Calculations on Cr₃GeTa₂ (P6₃/mmc) with DFT-r2SCAN yield a bulk modulus of 246 GPa.
With DFT-r2SCAN, we obtain for Sr2Au7In (P-4m2) (remark: metallic, and in good metals electrons carry most of the heat) a bulk over shear modulus of 6.95, a longitudinal sound speed of 2.76 km/s, a transverse sound speed of 0.96 km/s, a mean sound speed of 1.09 km/s, a Debye temperature of 114 K and a minimum lattice thermal conductivity of 0.32 W/(m K).